Computed values

| crystal | system | method | remark | log10 of the uptake rate on Ru(0001) over that on SiOCH (150 °C) | log10 of the uptake rate on Ru(0001) over that on SiOCH (250 °C) | log10 of the uptake rate on Ru(0001) over that on SiOCH (350 °C) |
|---|---|---|---|---|---|---|
| bare Ru(0001) vs. methylated a-SiO2 as a SiOCH model (2.8 nm⁻² Si-CH3, 1.4 nm⁻² OH) | initial uptake of tricarbonyl(1,3-cyclohexadiene)ruthenium after the inhibitor bis(dimethylamino)dimethylsilane (100 Pa; a full layer wherever it stays), precursor gas at 10 Pa | transition-state theory on optB88-vdW//r2SCAN+rVV10 (no better than guessing on published processes) | r2SCAN+rVV10 missed its lab check on sticking probabilities; first steps on ideal surfaces, not a film's selectivity; one patch of a glass that a learned potential made; the slab may have a lower form; this approach missed its lab check on selectivity; uptake on Ru(0001) is rough; uptake on SiOCH may be too high | 9.0 | 7.1 | 5.9 |